DFT-LDA run on CdI2, two-dimensional structure, +1.6% biaxial strain in its plane finished: E_vac − E_CBM = 4.12 eV
HSE03 run on MoWS4, two-dimensional structure, +2% uniaxial strain in its plane, at right angles to a shortest lattice vector finished: E_vac − E_CBM = 4.04 eV
PW91 run on BiGe2SbS5, two-dimensional structure (remark: doubtful) finished: E_vac − E_CBM = 4.80 eV
HSEsol run on InCuSe2, two-dimensional structure, on the lattice of CuInTe2 finished: E_vac − E_CBM = 4.49 eV
MS2 run on GeBi2Te4, two-dimensional structure, +3% biaxial strain in its plane (remark: doubtful) finished: E_vac − E_CBM = 4.79 eV
r2SCAN meta-GGA run on VS2, two-dimensional structure finished: E_vac − E_CBM = 5.79 eV
DFT-LDA run on BiInSb2Te6, sheet (remark: doubtful) finished: E_vac − E_CBM = 4.85 eV
HSE06@PBE run on ZrHfS4, two-dimensional structure, +3.6% uniaxial strain along a shortest lattice vector finished: E_vac − E_CBM = 4.75 eV
PBE+D3 run on Bi2SrO4, two-dimensional structure finished: E_vac − E_CBM = 1.95 eV
HSE03 run on In2SeS, two-dimensional structure, +1% biaxial strain in its plane (remark: doubtful) finished: E_vac − E_CBM = 4.57 eV
HSE06@PBE run on In2TeSe, two-dimensional structure (remark: doubtful) finished: E_vac − E_CBM = 3.99 eV
rev-vdW-DF2 run on MoS2, two-dimensional structure, +0.5% biaxial strain in its plane finished: E_vac − E_CBM = 4.33 eV
GGA-PBE run on NiIBr, two-dimensional structure (remark: doubtful) finished: E_vac − E_CBM = 4.54 eV
r2SCAN meta-GGA run on Si3H, two-dimensional structure, +2% biaxial strain in its plane finished: E_vac − E_CBM = 3.89 eV
HSE06 hybrid DFT run on TiHfS2Se2, two-dimensional structure, +1.5% uniaxial strain along a shortest lattice vector, other dimensions held finished: E_vac − E_CBM = 5.13 eV
r2SCAN meta-GGA run on ZrHfS2Se2, two-dimensional structure, +2% biaxial strain in its plane finished: E_vac − E_CBM = 5.17 eV